Relaxed structures from a DFT study of the ligand transfer F* + PCl3 → Cl* + PFCl2, which hands Cl to a top Si atom (originally bonded to 3 O and 1 F) on α-cristobalite SiO2(101) with 4.9 F per nm²

They can include metastable forms and reference structures, such as a clean host or a free molecule. Learned potentials proposed many of the starting structures, and made any amorphous part.

A slab (Cl3F8H8O56PSi32), relaxed in r2SCAN+rVV10 with the first 40 atoms held:
108
Lattice="12.8567 0 0 -2.0524 12.6918 0 0 0 25" pbc="T T F"
H 7.08 2.814 6
H 3.353 5.987 6
H -0.375 9.16 6
H 8.755 12.333 6
H 1.73 0.184 6.474
H 10.859 3.357 6.474
H 7.132 6.53 6.474
H 3.405 9.703 6.474
O 5.86 1.102 7.332
O 2.133 4.275 7.332
O 11.262 7.448 7.332
O 7.535 10.621 7.332
Si 6.589 2.542 7.355
Si 2.862 5.715 7.355
Si -0.866 8.888 7.355
Si 8.264 12.061 7.355
Si 2.254 0.295 7.843
O 9.267 0.518 7.774
Si 11.383 3.467 7.843
O 5.539 3.691 7.774
Si 7.656 6.64 7.843
O 1.812 6.864 7.774
Si 3.929 9.813 7.843
O 10.941 10.037 7.774
O 0 2.816 7.898
O 9.129 5.989 7.898
O 5.402 9.162 7.898
O 1.675 12.335 7.898
Si 5.232 0.017 8.345
O 2.383 1.84 8.29
Si 1.505 3.19 8.345
O 11.512 5.013 8.29
Si 10.634 6.363 8.345
O 7.785 8.186 8.29
Si 6.907 9.536 8.345
O 4.058 11.358 8.29
O 7.806 2.577 8.414
O 4.078 5.75 8.414
O 0.351 8.923 8.414
O 9.481 12.096 8.414
Si 9.104 1.719 8.845
Si 5.376 4.891 8.844
Si 1.649 8.065 8.845
Si 10.778 11.238 8.846
O 10.408 2.674 8.866
O 6.68 5.846 8.866
O 2.953 9.019 8.865
O -0.774 12.193 8.865
O 5.264 0.646 9.833
O 1.534 3.819 9.833
O 10.664 6.989 9.835
O 6.944 10.172 9.83
O 8.903 1.128 10.332
O 5.172 4.29 10.326
O 1.445 7.475 10.332
O 10.577 10.644 10.331
Si 4.704 0.372 11.321
O 0.236 2.113 11.322
Si 0.983 3.547 11.324
O 9.373 5.282 11.329
Si 10.114 6.718 11.327
O 5.644 8.455 11.294
Si 6.383 9.892 11.315
O 1.903 11.632 11.313
O 3.662 1.533 11.729
O -0.059 4.707 11.734
O 9.068 7.876 11.735
O 5.336 11.047 11.725
Si 9.51 1.278 11.824
Si 5.786 4.447 11.813
Si 2.058 7.631 11.821
Si -1.673 10.799 11.823
O 10.981 0.619 11.893
O 7.258 3.791 11.882
O 3.53 6.975 11.88
O -0.204 10.136 11.896
O 9.654 2.83 12.246
O 5.926 6.005 12.217
O 2.202 9.185 12.237
O -1.527 12.353 12.236
Si 12.489 0.995 12.311
Si 8.762 4.165 12.314
Si 5.04 7.343 12.289
Si 1.305 10.517 12.309
O 5.916 0.403 12.387
O 2.199 3.586 12.382
O 11.328 6.758 12.389
O 7.591 9.925 12.384
O 8.523 0.502 12.831
Si 3.5 2.735 12.797
O 4.813 3.666 12.831
Si -0.222 5.911 12.798
O 1.077 6.858 12.834
Si 8.899 9.081 12.797
O 10.196 10.029 12.835
Si 5.171 12.248 12.793
F 12.527 1.56 13.777
F 8.785 4.728 13.782
F 5.104 7.922 13.752
F 1.346 11.087 13.772
F 3.293 2.135 14.229
F -0.422 5.323 14.236
F 8.69 8.491 14.233
F 4.969 11.652 14.226
Cl 3.294 5.509 15.228
P 5.321 5.338 15.631
Cl 5.354 3.55 16.631
Cl 5.505 6.666 17.177

A slab (Cl3F8H8O56PSi32), relaxed in r2SCAN+rVV10 with the first 40 atoms held:
108
Lattice="12.8567 0 0 -2.0524 12.6918 0 0 0 25" pbc="T T F"
H 7.08 2.814 6
H 3.353 5.987 6
H -0.375 9.16 6
H 8.755 12.333 6
H 1.73 0.184 6.474
H 10.859 3.357 6.474
H 7.132 6.53 6.474
H 3.405 9.703 6.474
O 5.86 1.102 7.332
O 2.133 4.275 7.332
O 11.262 7.448 7.332
O 7.535 10.621 7.332
Si 6.589 2.542 7.355
Si 2.862 5.715 7.355
Si -0.866 8.888 7.355
Si 8.264 12.061 7.355
Si 2.254 0.295 7.843
O 9.267 0.518 7.774
Si 11.383 3.467 7.843
O 5.539 3.691 7.774
Si 7.656 6.64 7.843
O 1.812 6.864 7.774
Si 3.929 9.813 7.843
O 10.941 10.037 7.774
O 0 2.816 7.898
O 9.129 5.989 7.898
O 5.402 9.162 7.898
O 1.675 12.335 7.898
Si 5.232 0.017 8.345
O 2.383 1.84 8.29
Si 1.505 3.19 8.345
O 11.512 5.013 8.29
Si 10.634 6.363 8.345
O 7.785 8.186 8.29
Si 6.907 9.536 8.345
O 4.058 11.358 8.29
O 7.806 2.577 8.414
O 4.078 5.75 8.414
O 0.351 8.923 8.414
O 9.481 12.096 8.414
Si 9.104 1.719 8.846
Si 5.376 4.891 8.844
Si 1.649 8.065 8.846
Si 10.778 11.238 8.845
O 10.407 2.674 8.865
O 6.68 5.846 8.866
O 2.953 9.02 8.865
O -0.774 12.193 8.865
O 5.263 0.646 9.833
O 1.534 3.82 9.833
O 10.665 6.989 9.835
O 6.944 10.171 9.83
O 8.904 1.128 10.333
O 5.169 4.291 10.326
O 1.446 7.474 10.332
O 10.577 10.644 10.331
Si 4.706 0.375 11.323
O 0.24 2.116 11.326
Si 0.985 3.55 11.325
O 9.374 5.285 11.333
Si 10.115 6.72 11.327
O 5.643 8.458 11.3
Si 6.385 9.894 11.317
O 1.907 11.635 11.319
O 3.665 1.537 11.73
O -0.057 4.71 11.735
O 9.07 7.879 11.733
O 5.339 11.051 11.724
Si 9.512 1.28 11.824
Si 5.788 4.448 11.811
Si 2.06 7.632 11.821
Si -1.671 10.8 11.822
O 10.984 0.621 11.891
O 7.259 3.79 11.874
O 3.531 6.974 11.881
O -0.202 10.137 11.893
O 9.656 2.832 12.245
O 5.93 6.006 12.213
O 2.204 9.186 12.234
O -1.524 12.354 12.235
Si 12.492 0.996 12.312
Si 8.761 4.165 12.313
Si 5.041 7.342 12.29
Si 1.306 10.517 12.31
O 5.921 0.41 12.385
O 2.203 3.591 12.381
O 11.329 6.761 12.389
O 7.593 9.928 12.385
O 8.527 0.505 12.833
Si 3.503 2.739 12.798
O 4.817 3.668 12.832
Si -0.22 5.914 12.798
O 1.077 6.861 12.836
Si 8.901 9.083 12.796
O 10.199 10.031 12.835
Si 5.174 12.252 12.791
F 12.528 1.557 13.779
F 8.774 4.724 13.783
F 5.104 7.914 13.756
F 1.343 11.082 13.776
F 3.294 2.139 14.229
F -0.421 5.325 14.236
F 8.693 8.491 14.232
F 4.97 11.654 14.224
Cl 3.302 5.503 15.234
P 5.327 5.358 15.662
Cl 5.374 3.552 16.631
Cl 5.464 6.656 17.238

A slab (Cl3F8H8O56PSi32), relaxed in r2SCAN+rVV10 with the first 40 atoms held:
108
Lattice="12.8567 0 0 -2.0524 12.6918 0 0 0 25" pbc="T T F"
H 7.08 2.814 6
H 3.353 5.987 6
H -0.375 9.16 6
H 8.755 12.333 6
H 1.73 0.184 6.474
H 10.859 3.357 6.474
H 7.132 6.53 6.474
H 3.405 9.703 6.474
O 5.86 1.102 7.332
O 2.133 4.275 7.332
O 11.262 7.448 7.332
O 7.535 10.621 7.332
Si 6.589 2.542 7.355
Si 2.862 5.715 7.355
Si -0.866 8.888 7.355
Si 8.264 12.061 7.355
Si 2.254 0.295 7.843
O 9.267 0.518 7.774
Si 11.383 3.467 7.843
O 5.539 3.691 7.774
Si 7.656 6.64 7.843
O 1.812 6.864 7.774
Si 3.929 9.813 7.843
O 10.941 10.037 7.774
O 0 2.816 7.898
O 9.129 5.989 7.898
O 5.402 9.162 7.898
O 1.675 12.335 7.898
Si 5.232 0.017 8.345
O 2.383 1.84 8.29
Si 1.505 3.19 8.345
O 11.512 5.013 8.29
Si 10.634 6.363 8.345
O 7.785 8.186 8.29
Si 6.907 9.536 8.345
O 4.058 11.358 8.29
O 7.806 2.577 8.414
O 4.078 5.75 8.414
O 0.351 8.923 8.414
O 9.481 12.096 8.414
Si 9.104 1.719 8.845
Si 5.377 4.892 8.845
Si 1.649 8.065 8.845
Si 10.779 11.238 8.845
O 10.407 2.674 8.866
O 6.681 5.847 8.865
O 2.953 9.02 8.865
O -0.774 12.193 8.865
O 5.261 0.647 9.833
O 1.532 3.82 9.833
O 10.667 6.994 9.832
O 6.936 10.16 9.836
O 8.902 1.124 10.33
O 5.174 4.3 10.33
O 1.452 7.47 10.33
O 10.579 10.642 10.33
Si 4.705 0.365 11.321
O 0.235 2.111 11.319
Si 0.981 3.544 11.324
O 9.376 5.28 11.314
Si 10.114 6.717 11.322
O 5.641 8.445 11.32
Si 6.381 9.882 11.325
O 1.913 11.621 11.308
O 3.654 1.514 11.739
O -0.059 4.703 11.741
O 9.068 7.874 11.73
O 5.337 11.04 11.735
Si 9.512 1.275 11.82
Si 5.79 4.445 11.819
Si 2.058 7.624 11.822
Si -1.669 10.796 11.821
O 10.982 0.613 11.889
O 7.264 3.791 11.876
O 3.526 6.959 11.898
O -0.2 10.134 11.894
O 9.66 2.828 12.237
O 5.925 5.996 12.248
O 2.206 9.178 12.235
O -1.524 12.35 12.235
Si 12.489 0.991 12.307
Si 8.769 4.164 12.303
Si 5.035 7.332 12.316
Si 1.31 10.51 12.306
O 5.919 0.402 12.383
O 2.201 3.577 12.378
O 11.324 6.756 12.386
O 7.594 9.921 12.388
O 8.525 0.503 12.83
Si 3.503 2.729 12.792
O 4.82 3.648 12.823
Si -0.227 5.91 12.802
O 1.068 6.861 12.833
Si 8.903 9.077 12.796
O 10.2 10.026 12.832
Si 5.174 12.248 12.795
F 12.526 1.556 13.774
F 8.801 4.73 13.769
F 5.076 7.909 13.777
F 1.353 11.083 13.768
F 3.299 2.144 14.235
F -0.439 5.326 14.239
F 8.702 8.485 14.232
F 4.969 11.664 14.234
Cl 3.056 5.463 15.166
Cl 1.131 3.345 16.525
P 3.019 4.108 16.74
Cl 2.736 5.402 18.308
